Formula & System & Method & Remark & QCC C_Q for In-115 [MHz] \\
\hline
amorphous InGaZnO4 of low density (5.24 g/cm³) & In atom (bonded to 5 O and 1 H; to 6 O without the defect; 1.86 Å from the defect) at interstitial H (charge -1; as H on metal; nearest metals Zn at 1.8 Å, In at 1.9 Å, In at 2.8 Å, Ga at 2.8 Å and In at 3.1 Å) & LAK on r2SCAN geometries & such values missed their lab check, which had only other elements; a learned potential made the glass; usually not the lowest form at this charge & -271 \\